First-principles data

Q: What does transition-state theory on r²SCAN+rVV10 give for the reaction Mo(CO)3(cht·H)* + H2 → MoH(CO)3(cht·H)* + H* (with that H on an atom that held the fragment) on methylated amorphous SiO2 (a model of SiOCH), with 2.8 Si-CH3 and 1.4 OH per nm², carrying the product of O-H* + Mo(cht)(CO)3 → O-Mo(CO)3(cht·H)* (lateral cell area 1.45 nm², under 10 Pa of gas) (remark: not checked against measurements; a higher saddle may lie on the way; one patch of a glass that a learned potential made; the precursor's own reaction is doubtful; the slab may have a lower form; with estimated vibrations)?
A: The log10 of the first-order pre-exponential factor for reaction of the adsorbed species in s⁻¹ at 250 °C is 10.0 and the log10[k(250 °C)/s⁻¹] for the adsorbed precursor state reacting is 0.4.

Task: estimate the transition-state theory on r²SCAN+rVV10 result for the reaction RuCpEt(CO)2 → Ru(C5H5)Et(CO)* + CO* (RuCpEt(CO)2 = dicarbonyl(cyclopentadienyl)(ethyl)ruthenium) at a full inhibitor layer of acetic acid (bound by AcOH → C2H3O2* + ½ H2; 5.6 per nm²) on pristine (100) surface of TiN (lateral cell area 1.78 nm², under 10 Pa of gas) (remark: not checked against measurements; an unconfirmed saddle; with estimated vibrations).
Answer: log10 of the first-order pre-exponential factor for reaction of the adsorbed species in s⁻¹ at 250 °C 12.0 and log10[k(250 °C)/s⁻¹] for the adsorbed precursor state reacting -9.9

Task: estimate the transition-state theory on r²SCAN+rVV10 result for the reaction Ru(tmm)(CO)3 → Ru(tmm)(CO)2* + CO* (Ru(tmm)(CO)3 = tricarbonyl(trimethylenemethane)ruthenium) at a full inhibitor layer of butanoic acid (bound by nPrCOOH → C4H7O2* + ½ H2; 6.3 per nm²) on bare Ru(0001) (1.57 nm² cell, gas at 10 Pa) (remark: not checked against measurements; a surface atom is drawn up, over an unknown barrier; from a constrained structure, not a true saddle; the inhibitors move aside, over an unknown barrier; the top may be a constrained point on the way into the layer; with estimated vibrations).
Answer: log10 of the first-order pre-exponential factor for reaction of the adsorbed species in s⁻¹ at 250 °C 12.5 and log10[k(250 °C)/s⁻¹] for the adsorbed precursor state reacting -54.6

Q: What does transition-state theory on r²SCAN+rVV10 give for the reaction [C4H9S]* + Ru(tmm)(CO)3 → [C4H9S]Ru(tmm)(CO)2* + CO (Ru(tmm)(CO)3 = tricarbonyl(trimethylenemethane)ruthenium) at a full inhibitor layer of butanethiol (bound by BuSH + OH* → C4H9S* + H2O; 5.8 per nm²) on hydroxylated hexagonal La2O3(0001) (10.0 OH/nm²) (lateral cell area 1.20 nm², under 10 Pa of gas) (remark: not checked against measurements; from a constrained structure, not a true saddle; the slab has a lower form; the surface has many forms, and lower ones may exist; with estimated vibrations)?
A: The log10 of the first-order pre-exponential factor for reaction of the adsorbed species in s⁻¹ at 250 °C is 12.3 and the log10[k(250 °C)/s⁻¹] for the adsorbed precursor state reacting is -45.7.

Q: What does transition-state theory on r²SCAN+rVV10 give for the reaction O-[C3H9Si]* + InMe3 → O-InMe2* + [C3H9Si]Me (InMe3 = trimethylindium) at a full inhibitor layer of (dimethylamino)trimethylsilane (bound by SiMe3(NMe2) + H* → SiC3H9* + C2H7N; 2.5 per nm²), less one molecule per cell, on amorphous HfO2 with 6.7 OH per nm² (1.19 nm² cell, gas at 10 Pa) (remark: not checked against measurements; one patch of a glass that a learned potential made; with estimated vibrations)?
A: The log10 of the first-order pre-exponential factor for reaction of the adsorbed species in s⁻¹ at 250 °C is 13.2 and the log10[k(250 °C)/s⁻¹] for the adsorbed precursor state reacting is -10.4.

Task: estimate the transition-state theory on r²SCAN+rVV10 result for the reaction HfCl4 → HfCl3* + Cl* at a full inhibitor layer of butanethiol (bound by BuSH + OH* → C4H9S* + H2O; 5.5 per nm²), less one molecule per cell, on hydroxylated wurtzite ZnO(0001) (5.6 bridging OH/nm²) (lateral cell area 1.44 nm², under 10 Pa of gas) (remark: not checked against measurements; from a constrained structure, not a true saddle; the polar slab has an unscreened field; the top may be a constrained point on the way into the layer; the top of the way in, as none of the reaction's own was located; with estimated vibrations).
Answer: log10 of the first-order pre-exponential factor for reaction of the adsorbed species in s⁻¹ at 250 °C 13.1 and log10[k(250 °C)/s⁻¹] for the adsorbed precursor state reacting 2.0

Task: estimate the transition-state theory on r²SCAN+rVV10 result for the reaction Mo(cht)(CO)3 → Mo(cht)(CO)2* + CO* (Mo(cht)(CO)3 = tricarbonyl(cycloheptatriene)molybdenum) at a full inhibitor layer of pyridine (bound by pyridine → C5H4N* + ½ H2; 4.6 per nm²) on clean (110) surface of molybdenum (lateral cell area 1.54 nm², under 10 Pa of gas) (remark: not checked against measurements; a spectator ligand has slipped on or left its metal; from a constrained structure, not a true saddle; the inhibitors move aside, over an unknown barrier; the top is only an upper limit; the top may be a constrained point on the way into the layer; the top of the way in, as none of the reaction's own was located; with estimated vibrations).
Answer: log10 of the first-order pre-exponential factor for reaction of the adsorbed species in s⁻¹ at 250 °C 10.1

Q: What does transition-state theory on r²SCAN+rVV10 give for the reaction SiH3(NSi2H6) → SiH3(NSi2H6)* (between the inhibitors) at a full inhibitor layer of aniline (bound by aniline → C6H6N* + ½ H2; 2.7 per nm²) on clean (110) surface of tungsten (lateral cell area 1.48 nm², under 10 Pa of gas) (remark: not checked against measurements; from a constrained structure, not a true saddle; the inhibitors move aside, over an unknown barrier; the top may be a constrained point on the way into the layer; with estimated vibrations)?
A: The log10 of the first-order pre-exponential factor for reaction of the adsorbed species in s⁻¹ at 250 °C is 12.1 and the log10[k(250 °C)/s⁻¹] for the adsorbed precursor state reacting is 8.8.

Task: estimate the transition-state theory on r²SCAN+rVV10 result for the reaction HfCp(NMe2)3 → Hf(NMe2)3* + C5H5* (HfCp(NMe2)3 = (cyclopentadienyl)tris(dimethylamido)hafnium) on bare Ir(111) (1.02 nm² cell, gas at 10 Pa) (remark: this method missed its lab check on sticking probabilities; crowded by its periodic images; the adsorbed molecule has a nearly broken bond; with estimated vibrations).
Answer: log10 of the first-order pre-exponential factor for reaction of the adsorbed species in s⁻¹ at 250 °C 13.4 and log10[k(250 °C)/s⁻¹] for the adsorbed precursor state reacting -4.7

Q: What does transition-state theory on r²SCAN+rVV10 give for the reaction Zr(NMe2)4 → Zr(NMe2)3* + NMe2* (Zr(NMe2)4 = tetrakis(dimethylamido)zirconium) at a full inhibitor layer of acetylacetone (enol) (bound by Hacac + OH* → C5H7O2* + H2O; 3.0 per nm²) on hydroxylated m-ZrO2(-111) with 4.5 × 10¹⁴ bridging OH/cm² (lateral cell area 1.33 nm², under 10 Pa of gas) (remark: not checked against measurements; from a constrained structure, not a true saddle; with estimated vibrations)?
A: The log10 of the first-order pre-exponential factor for reaction of the adsorbed species in s⁻¹ at 250 °C is 6.8 and the log10[k(250 °C)/s⁻¹] for the adsorbed precursor state reacting is -28.3.

Task: estimate the transition-state theory on r²SCAN+rVV10 result for the reaction [C4H12NSi]* + Hf(NMe2)4 → NMe2* + [C4H12NSi]Hf(NMe2)3* (Hf(NMe2)4 = tetrakis(dimethylamido)hafnium) at a full inhibitor layer of (dimethylamino)trimethylsilane (bound by SiMe3(NMe2) → SiC4H12N* + CH3*; 1.1 per nm²) on pristine W-terminated WC(0001) surface (lateral cell area 0.88 nm², under 10 Pa of gas) (remark: not checked against measurements; from a constrained structure, not a true saddle; with estimated vibrations).
Answer: log10 of the first-order pre-exponential factor for reaction of the adsorbed species in s⁻¹ at 250 °C 8.3 and log10[k(250 °C)/s⁻¹] for the adsorbed precursor state reacting -22.9

Q: What does transition-state theory on r²SCAN+rVV10 give for the reaction [C6H6N]* + MoCl5 → Cl* + [C6H6N]MoCl4 at a full inhibitor layer of aniline (bound by aniline → C6H6N* + H*; 3.6 per nm²) on bare Si-Co-Si-terminated CoSi2(111) surface (lateral cell area 1.10 nm², under 10 Pa of gas) (remark: not checked against measurements; an unconfirmed saddle; the adsorbed precursor is ionized, so this holds only at about one per cell; with estimated vibrations)?
A: The log10 of the first-order pre-exponential factor for reaction of the adsorbed species in s⁻¹ at 400 °C is 11.2 and the log10[k(400 °C)/s⁻¹] for the adsorbed precursor state reacting is -0.8.

Q: What does transition-state theory on r²SCAN+rVV10 give for the reaction Si-H* + MoF6 → Si-MoF5* + HF on (2×1)-reconstructed Si0.5Ge0.5(100) with each dimer atom capped by one H (lateral cell area 1.22 nm², under 10 Pa of gas) (remark: this method missed its lab check on sticking probabilities; a higher saddle may lie on the way; a structure isn't fully relaxed; an electron probably moves on adsorption; one random arrangement of the alloy; with estimated vibrations)?
A: The log10 of the first-order pre-exponential factor for reaction of the adsorbed species in s⁻¹ at 250 °C is 12.3 and the log10[k(250 °C)/s⁻¹] for the adsorbed precursor state reacting is 1.8.

Task: estimate the transition-state theory on r²SCAN+rVV10 result for the reaction O-[C4H11Si]* + MoO2Cl2 → O-MoOCl2(O[C4H11Si])* at a full inhibitor layer of butylsilane (bound by SiH3(nBu) + H* → SiC4H11* + H2; 2.7 per nm²) on amorphous Al2O3 with 7.2 OH per 100 Å² of surface (lateral cell area 1.11 nm², under 10 Pa of gas) (remark: not checked against measurements; from a constrained structure, not a true saddle; one patch of a glass that a learned potential made; the slab has a lower form; with estimated vibrations).
Answer: log10 of the first-order pre-exponential factor for reaction of the adsorbed species in s⁻¹ at 400 °C 13.2 and log10[k(400 °C)/s⁻¹] for the adsorbed precursor state reacting 6.9

Q: What does transition-state theory on r²SCAN+rVV10 give for the reaction [C4H9S]* + Ru(EtCp)(dmpd) → dmpd* + [C4H9S]Ru(EtCp) (Ru(EtCp)(dmpd) = (2,4-dimethylpentadienyl)(ethylcyclopentadienyl)ruthenium) at a full inhibitor layer of butanethiol (bound by BuSH → C4H9S* + ½ H2; 6.1 per nm²) on bare Cu(111) (1.48 nm² cell, gas at 10 Pa) (remark: not checked against measurements; a surface atom is drawn up, over an unknown barrier; an inhibitor lifts off the surface, over an unknown barrier; from a constrained structure, not a true saddle; its electronic state is in doubt; with estimated vibrations)?
A: The log10 of the first-order pre-exponential factor for reaction of the adsorbed species in s⁻¹ at 250 °C is 14.1 and the log10[k(250 °C)/s⁻¹] for the adsorbed precursor state reacting is -36.5.

Q: What does transition-state theory on r²SCAN+rVV10 give for the reaction O-[C6H11]* + MoCl5 → O-MoCl4* + [C6H11]Cl* at a full inhibitor layer of 3-hexyne (bound by hexyne + H* → C6H11*; 2.8 per nm²) on OH-terminated wz-CoO(0001), 5.7 bridge-bonded OH per nm², a model for cobalt's native oxide (lateral cell area 1.40 nm², under 10 Pa of gas) (remark: not checked against measurements; a higher saddle may lie on the way; an unconfirmed saddle; other bonds change too; the adsorbed precursor is ionized, so this holds only at about one per cell; with estimated vibrations)?
A: The log10 of the first-order pre-exponential factor for reaction of the adsorbed species in s⁻¹ at 400 °C is 12.1 and the log10[k(400 °C)/s⁻¹] for the adsorbed precursor state reacting is -8.4.